the reaction Ta((CH3)3CN)(HN(CH3)2)(N(CH3)2)(NH)* → Ta((CH3)3CN)(N(CH3)2)(NH)* + HN(CH3)2* on N-terminated ε-TaN(10-11) was studied in harmonic transition-state theory on RPBE//rev-vdW-DF2 (remark: only an estimate, as no saddle converged), where its log10 of the forward rate constant in s⁻¹ at 200 °C equals 9.4, its log10 of the forward rate constant in s⁻¹ at 300 °C equals 10.2, its log10 of the forward rate constant in s⁻¹ at 400 °C equals 10.8 and its base-10 logarithm of the per-site reverse rate constant in s⁻¹ at 300 °C and unit coverages equals -3.8. Cd on B's site at the As core of the 90° Shockley partial in BAs (F-43m) (Burgers vector 1/6⟨112⟩, line along ⟨110⟩, glide plane (111), core structure: glide set, with the double-period reconstruction, one defect per 13.5 Å of line) was studied in dielectric-dependent r2SCAN hybrid on r2SCAN geometries (remark: the same calculation in r2SCAN missed its lab check in Si; includes the potential of a charged line, which depends on the cell), where its binding energy to the dislocation in charge state -1 (positive = attractive) equals 2.51 eV. The chlorine interstitial (Cl_i) in cubic elemental silver (Fm-3m) (most stable site, Cl next to 6 Ag, Cl taken from Cl2 gas) was studied in PBEsol on rescaled r2SCAN geometries (remark: not checked against measurements), where its E_sol (no ZPE) equals 2.37 eV and its ZPE-corrected solution energy (ZPE from r2SCAN) equals 2.40 eV. Within rev-vdW-DF2, CH2CH* → CH2C* + H* over the clean Al-terminated D023-ZrAl3(110) surface is found to have a d(C–H) at the transition state for the bond being cleaved of 1.65 Å, an abs(ν_imag) at the TS, rigid slab of 865 1/cm, a net Bader charge of the adsorbate at the transition state of -2.04 e and a zero-point energy contribution to the forward activation barrier of -0.18 eV. Within rev-vdW-DF2 with spin-orbit coupling, an AbbA BccB bilayer of GaSe-type In2SSe with an Se/Se interface, atomic planes S-In-In-Se-Se-In-In-S from the bottom (sites lettered from the bottom, anions in capitals) (remark: not checked against measurements) is found to have a VBM relative to the vacuum level above (at 0.22 of the way from Γ to K) of -6.149 eV, a fraction of the VBM state localized on layer 1 from the bottom of 49 %, a fraction of the VBM state localized on layer 2 from the bottom of 51 %, a Γ-point CB edge position vs. top vacuum level of -5.110 eV, a layer-projected weight of the conduction band minimum (CBM) on layer 1 from the bottom of 49 % and a layer-projected weight of the conduction band minimum (CBM) on layer 2 from the bottom of 51 %. Within r2SCAN, Si_In + H near the interface of amorphous HfO2 on amorphous In2O3 (3.1 Å into the amorphous In2O3 from interface 1) (remark: one site in one model; includes a wider rearrangement of the stack; its depth differs with its charge; not checked against measurements) is found to have a H dissociation energy to interstitial H 4.9 Å into a-In2O3, EF at the VBM of a-In2O3 of -0.25 eV and a binding energy relative to interstitial H 4.9 Å into amorphous In2O3, bound positive, midgap Fermi level of amorphous In2O3 of -0.35 eV. Within r2SCAN with HSE06 band edges, beryllium at the zirconium position (BeZr) in tetragonal zirconium dioxide (remark: a further charge may be stable) is found to have a max. stable charge state q of 4 e and a lowest stable charge state of -2 e. Within B3LYP-D4/C-PCM, the first-formed intermediate in the aqueous reaction of H3PO4 with the SiO2 model cluster Si(OH)F2-OSiH3 that cleaves the silicon–oxygen bond (6 further explicit waters, etchant at 1 mol/L, associative path; at this point: adduct) is found to have a Si(central)–O(leaving) bond length of 1.649 Å. Within r2SCAN, Pt substituted at the W position in non-crystalline W4N (mean over sites) (remark: not checked against measurements; a learned potential made the glass) is found to have an energy of substitution with Pt and W chemical potentials taken from the bulk elements of -0.34 eV. The reaction La-O + HCl → La-Cl + H-O of one molecule with one La-O bond in a-La2O3 (at one 2.78 Å bond picked for a low transition state and for a low product, with the attacked La bonded to 7 O, and the leaving O to 4 La at angles of 83°, 103° and 163° to the bond) was studied in r2SCAN+rVV10 (remark: this method missed its lab check on reaction energies; a learned potential made the glass; other bonds change too; the search is unsure in glasses with a metal; the molecule falls apart with no barrier; counted from a lower form of the glass), where its net reaction energy E_rxn (reference: molecule in vacuum and empty glass matrix, negative values favorable) equals -2.88 eV. Within LDA, a bilayer of GaSe-type GaInSe2 (Se-In-Ga-Se from the bottom) on SnSe2 in AbC AccA stacking (sites lettered from the bottom, anions in capitals, strained to a common lattice) (remark: not checked against measurements) is found to have an energy of the valence band top measured from the vacuum level above of -5.719 eV and an E_CBM w.r.t. the vacuum above the top surface of -5.111 eV. The lithium interstitial (Li_i) in monoclinic Al3 N4 Y1 (Cm) (an ordered alloy, with the pure elements as reservoirs) was studied in rev-vdW-DF2 with HSE06 band edges (remark: a lower state may be missing; not checked against measurements), where its midgap formation energy equals 0.10 eV and its favored charge state for the Fermi level at the gap center equals 1 e.